Computed values

SiAsS in C2/m; AFQMC on cohesion (with the RPA's size correction); AFQMC cohesive energy 3.973 eV/atom; fraction of the cohesive energy due to electron correlation 48 %
TaNb5C6 in C2/m; r²SCAN; shear modulus of elasticity 217 GPa; Young's modulus 530 GPa